DFT results

amorphous In-Ga-Zn oxide (In:Ga:Zn = 3:1:1), O atom (bonded to 3 In; to 4 In without the defect; 3.92 Å from the defect) at an O vacancy with one H 2.7 Å away (charge -1; as H on metal; the missing O was bonded to 2 In and 1 Ga; the metals nearest to the vacant site are In at 1.5 Å, Ga at 1.7 Å, In at 2.9 Å, Zn at 3.2 Å and In at 3.3 Å) by HSE06 on r2SCAN geometries (remark: such values missed their lab check; a learned potential made the glass; metals trap two of the electrons, and in HSE06 such forms are almost never as stable as charge +1; includes a lasting rearrangement of the glass) -> quadrupole coupling C_Q of ¹⁷O 3.77 MHz
amorphous In-Ga-O with In:Ga = 1:1, O atom (bonded to 3 In and 1 Ga; 3.66 Å from the defect) at an O vacancy holding one H (charge -1; as H on metal; the missing O was bonded to 3 In and 1 Ga; nearest metals In at 1.6 Å, Ga at 1.7 Å, In at 2.4 Å, In at 2.4 Å and Ga at 3.6 Å) by DFT-r2SCAN (remark: such values missed their lab check; a learned potential made the glass; metals trap two of the electrons, and in HSE06 such forms are almost never as stable as charge +1) -> quadrupole coupling C_Q of ¹⁷O 2.42 MHz, field-gradient asymmetry η 0.69
amorphous In-Ga-O with In:Ga = 1:5, O atom (bonded to 1 In and 2 Ga; 3.23 Å from the defect) at an O vacancy (charge 0; the missing O was bonded to 2 In and 2 Ga; nearest metals Ga at 1.0 Å, Ga at 2.2 Å, In at 2.2 Å, In at 2.8 Å and Ga at 3.2 Å) by LAK on r2SCAN geometries (remark: such values missed their lab check; a learned potential made the glass) -> quadrupole coupling C_Q of ¹⁷O 5.33 MHz
amorphous In-Ga-Zn oxide (In:Ga:Zn = 1:4:1), O atom (bonded to 1 In and 2 Ga at 1.84 to 2.39 Å), defect-free, quenched sample 3 by r2SCAN with semicore states (remark: such values missed their lab check; a learned potential made the glass) -> quadrupole coupling C_Q of ¹⁷O -5.23 MHz
non-crystalline In–Ga–Zn oxide with [In]:[Ga]:[Zn] = 1:2:1, O atom (bonded to 2 Ga and 1 Zn; to 1 In, 2 Ga and 1 Zn without the defect; 2.85 Å from the defect) at interstitial H (charge +1; as a hydroxyl; nearest metals Ga at 2.3 Å, Ga at 2.4 Å, In at 2.8 Å, Ga at 2.9 Å and In at 3.0 Å) by HSE06 on r2SCAN geometries (remark: such values missed their lab check; a learned potential made the glass; includes a lasting rearrangement of the glass) -> quadrupole coupling C_Q of ¹⁷O 5.21 MHz
amorphous In-Ga-O with In:Ga = 2:1, O atom (bonded to 2 In and 2 Ga; 3.75 Å from the defect) at interstitial H (charge +1; as a hydroxyl; nearest metals In at 2.5 Å, In at 2.7 Å, Ga at 2.7 Å, In at 2.7 Å and In at 2.9 Å) by HSE06 on r2SCAN geometries (remark: such values missed their lab check; a learned potential made the glass) -> quadrupole coupling C_Q of ¹⁷O 1.52 MHz
amorphous Ga-Zn oxide (Ga:Zn = 1:2), O atom (bonded to 1 Ga and 2 Zn; 3.50 Å from the defect) at an O vacancy holding one H (charge -1; as H on metal; the missing O was bonded to 1 Ga and 3 Zn; nearest metals Zn at 1.7 Å, Ga at 1.9 Å, Zn at 1.9 Å, Zn at 2.0 Å and Zn at 3.5 Å) by HSE06 on r2SCAN geometries (remark: such values missed their lab check; a learned potential made the glass; it may ionize in a larger cell; metals trap two of the electrons, and in HSE06 such forms are almost never as stable as charge +1) -> quadrupole coupling C_Q of ¹⁷O 4.78 MHz
amorphous In-Ga-Zn oxide (In:Ga:Zn = 2:1:3), O atom (bonded to 1 In, 1 Ga and 1 Zn; 2.11 Å from the defect) at interstitial H (charge +1; as a hydroxyl; nearest metals Ga at 2.5 Å, In at 2.5 Å, Ga at 2.8 Å, Zn at 2.9 Å and In at 2.9 Å) by HSE06 on r2SCAN geometries (remark: such values missed their lab check; a learned potential made the glass) -> quadrupole coupling C_Q of ¹⁷O 4.78 MHz
amorphous In-Zn oxide (In:Zn = 5:1), O atom (bonded to 3 In; to 4 In without the defect; 3.11 Å from the defect) at interstitial H (charge -1; as a hydroxyl; nearest metals Zn at 2.5 Å, In at 2.7 Å, In at 2.9 Å, In at 2.9 Å and In at 3.1 Å) by DFT-r2SCAN (remark: such values missed their lab check; a learned potential made the glass; it may ionize in a larger cell; metals trap two of the electrons, and in HSE06 such forms are almost never as stable as charge +1; includes a lasting rearrangement of the glass) -> quadrupole coupling C_Q of ¹⁷O 3.27 MHz, field-gradient asymmetry η 0.19
amorphous In-Zn-O with In:Zn = 1:3, O atom (bonded to 1 In and 3 Zn; 3.86 Å from the defect) at an O vacancy holding one H (charge -1; as H on metal; the missing O was bonded to 1 In and 3 Zn; nearest metals Zn at 1.3 Å, In at 2.0 Å, Zn at 2.1 Å, Zn at 2.3 Å and Zn at 3.1 Å) by LAK on r2SCAN geometries (remark: such values missed their lab check; a learned potential made the glass; it may ionize in a larger cell; metals trap two of the electrons, and in HSE06 such forms are almost never as stable as charge +1) -> quadrupole coupling C_Q of ¹⁷O 2.80 MHz
amorphous Ga-Zn-O with Ga:Zn = 1:1, O atom (bonded to 2 Ga and 1 Zn at 1.81 to 1.95 Å) (the lower in coupling of 2 such), non-defective cell, melt-quench realization 4 by LAK on r2SCAN geometries (remark: such values missed their lab check; a learned potential made the glass; the sign means little, as η is near 1) -> quadrupole coupling C_Q of ¹⁷O -4.23 MHz
non-crystalline In–Ga–Zn oxide with [In]:[Ga]:[Zn] = 2:1:2, O atom (bonded to 4 In; 3.81 Å from the defect) at an O vacancy holding one H (charge +1; as H on metal; the missing O was bonded to 1 In, 1 Ga and 1 Zn; nearest metals Ga at 1.9 Å, Zn at 2.2 Å, Zn at 2.7 Å, In at 3.0 Å and Ga at 3.7 Å) by LAK on r2SCAN geometries (remark: such values missed their lab check; a learned potential made the glass) -> quadrupole coupling C_Q of ¹⁷O -2.97 MHz
a-Ga2O3, O atom (bonded to 3 Ga; 2.56 Å from the defect) at an O vacancy holding one H (charge -1; as H on metal; the missing O was bonded to 3 Ga; nearest metals Ga at 1.9 Å, Ga at 1.9 Å, Ga at 2.0 Å, Ga at 2.6 Å and Ga at 3.2 Å) by DFT-r2SCAN (remark: such values missed their lab check; a learned potential made the glass; metals trap two of the electrons) -> quadrupole coupling C_Q of ¹⁷O 6.51 MHz, field-gradient asymmetry η 0.38
amorphous Ga-Zn-O with Ga:Zn = 5:1, O atom (bonded to 2 Ga; to 2 Ga and 1 Zn without the defect; 1.47 Å from the defect) at interstitial H (charge +1; as a hydroxyl; nearest metals Ga at 2.3 Å, Zn at 2.3 Å, Ga at 2.7 Å, Ga at 3.0 Å and Ga at 3.6 Å) by DFT-r2SCAN (remark: such values missed their lab check; a learned potential made the glass; the sign means little, as η is near 1) -> quadrupole coupling C_Q of ¹⁷O -5.45 MHz, field-gradient asymmetry η 0.96
non-crystalline In–Ga–Zn oxide with [In]:[Ga]:[Zn] = 3:2:1, O atom (bonded to 1 In and 2 Ga; 3.01 Å from the defect) at an O vacancy (charge 0; the missing O was bonded to 1 In, 2 Ga and 1 Zn; nearest metals In at 1.6 Å, Ga at 1.6 Å, Ga at 2.7 Å, Zn at 3.1 Å and Ga at 3.2 Å) by DFT-r2SCAN (remark: such values missed their lab check; a learned potential made the glass; the structure isn't a minimum in HSE06) -> quadrupole coupling C_Q of ¹⁷O -3.53 MHz, field-gradient asymmetry η 0.84
InGaZnO4 (amorphous, low density, 5.53 g/cm³), O atom (bonded to 3 Ga; 2.50 Å from the defect) at an O vacancy with one H 4.3 Å away (charge +1; as H on metal; the missing O was bonded to 3 Ga and 1 Zn; the metals nearest to the vacant site are Ga at 2.1 Å, Zn at 2.2 Å, Ga at 2.4 Å, Ga at 2.5 Å and Ga at 3.1 Å) by HSE06 on r2SCAN geometries (remark: such values missed their lab check; a learned potential made the glass; the structure isn't a minimum in HSE06) -> quadrupole coupling C_Q of ¹⁷O 5.80 MHz
non-crystalline In–Ga–Zn oxide with [In]:[Ga]:[Zn] = 1:1:2, O atom (bonded to 2 In and 2 Zn; 3.44 Å from the defect) at an O vacancy (charge +2; the missing O was bonded to 2 In and 1 Ga; nearest metals In at 2.3 Å, In at 2.3 Å, Ga at 3.2 Å, Ga at 3.3 Å and Ga at 3.3 Å) by HSE06 on r2SCAN geometries (remark: such values missed their lab check; a learned potential made the glass; includes a lasting rearrangement of the glass) -> quadrupole coupling C_Q of ¹⁷O -2.42 MHz
amorphous In-Ga-O with In:Ga = 1:2, O atom (bonded to 2 In and 1 Ga; 3.31 Å from the defect) at an O vacancy holding two H (charge +2; as one H on metal and a hydroxyl; the missing O was bonded to 3 Ga; nearest metals Ga at 2.0 Å, Ga at 2.1 Å, Ga at 2.3 Å, Ga at 2.8 Å and Ga at 3.1 Å) by HSE06 on r2SCAN geometries (remark: such values missed their lab check; a learned potential made the glass) -> quadrupole coupling C_Q of ¹⁷O 6.85 MHz
amorphous Ga-Zn-O with Ga:Zn = 1:5, O atom (bonded to 4 Zn; 3.99 Å from the defect) at an O vacancy (charge +2; the missing O was bonded to 2 Ga and 1 Zn; nearest metals Ga at 1.9 Å, Zn at 2.2 Å, Zn at 3.3 Å, Zn at 3.5 Å and Zn at 3.5 Å) by HSE06 on r2SCAN geometries (remark: such values missed their lab check; a learned potential made the glass; includes a lasting rearrangement of the glass) -> quadrupole coupling C_Q of ¹⁷O 3.01 MHz
non-crystalline In–Ga–Zn oxide with [In]:[Ga]:[Zn] = 1:1:4, O atom (bonded to 1 In, 1 Ga and 1 Zn at 1.81 to 2.13 Å), non-defective cell, melt-quench realization 5 by r2SCAN with semicore states (remark: such values missed their lab check; a learned potential made the glass) -> quadrupole coupling C_Q of ¹⁷O 4.79 MHz
non-crystalline In–Ga–Zn oxide with [In]:[Ga]:[Zn] = 5:1:6, O atom (bonded to 3 In and 1 Zn; 2.90 Å from the defect) at interstitial H (charge -1; as a hydroxyl; nearest metals Zn at 2.3 Å, Zn at 2.6 Å, In at 2.7 Å, In at 2.9 Å and In at 2.9 Å) by HSE06 on r2SCAN geometries (remark: such values missed their lab check; a learned potential made the glass; it may ionize in a larger cell; metals trap two of the electrons, and in HSE06 such forms are almost never as stable as charge +1; includes a lasting rearrangement of the glass) -> quadrupole coupling C_Q of ¹⁷O 3.61 MHz
amorphous In-Zn-O with In:Zn = 1:5, O atom (bonded to 3 In and 1 Zn; 3.37 Å from the defect) at an O vacancy (charge 0; the missing O was bonded to 1 In and 3 Zn; nearest metals Zn at 1.7 Å, In at 1.8 Å, Zn at 2.1 Å, Zn at 2.2 Å and Zn at 3.2 Å) by LAK on r2SCAN geometries (remark: such values missed their lab check; a learned potential made the glass; includes a lasting rearrangement of the glass) -> quadrupole coupling C_Q of ¹⁷O -1.64 MHz
amorphous In-Zn-O with In:Zn = 2:1, O atom (bonded to 2 In and 2 Zn; 3.44 Å from the defect) at an O vacancy (charge +2; the missing O was bonded to 3 In; nearest metals In at 2.0 Å, In at 2.5 Å, In at 3.4 Å, In at 3.5 Å and In at 3.7 Å) by HSE06 on r2SCAN geometries (remark: such values missed their lab check; a learned potential made the glass) -> quadrupole coupling C_Q of ¹⁷O 4.05 MHz
amorphous In-Ga-O with In:Ga = 3:1, O atom (bonded to 4 In; 3.15 Å from the defect) at an O vacancy holding two H (charge +2; as one H on metal and a hydroxyl; the missing O was bonded to 3 In and 1 Ga; nearest metals In at 2.1 Å, Ga at 2.2 Å, In at 2.2 Å, In at 2.5 Å and In at 3.4 Å) by HSE06 on r2SCAN geometries (remark: such values missed their lab check; a learned potential made the glass; the sign means little, as η is near 1) -> quadrupole coupling C_Q of ¹⁷O 2.74 MHz
amorphous In-Ga-Zn oxide (In:Ga:Zn = 4:1:1), O atom (bonded to 3 In at 2.00 to 2.15 Å), defect-free, quenched sample 6 by r2SCAN with semicore states (remark: such values missed their lab check; a learned potential made the glass) -> quadrupole coupling C_Q of ¹⁷O 5.65 MHz
non-crystalline In–Ga–Zn oxide with [In]:[Ga]:[Zn] = 10:1:1, O atom (bonded to 3 In and 1 Zn at 1.99 to 2.49 Å), non-defective cell, melt-quench realization 7 by r2SCAN with semicore states (remark: such values missed their lab check; a learned potential made the glass) -> quadrupole coupling C_Q of ¹⁷O 3.78 MHz
non-crystalline In–Ga–Zn oxide with [In]:[Ga]:[Zn] = 2:3:1, O atom (bonded to 2 Ga and 1 Zn at 1.81 to 1.96 Å), non-defective cell, melt-quench realization 7 by r2SCAN with semicore states (remark: such values missed their lab check; a learned potential made the glass) -> quadrupole coupling C_Q of ¹⁷O 4.22 MHz
non-crystalline In–Ga–Zn oxide with [In]:[Ga]:[Zn] = 1:3:2, O atom (bonded to 1 In and 2 Ga at 1.85 to 2.15 Å), non-defective cell, melt-quench realization 6 by LAK on r2SCAN geometries (remark: such values missed their lab check; a learned potential made the glass) -> quadrupole coupling C_Q of ¹⁷O 4.57 MHz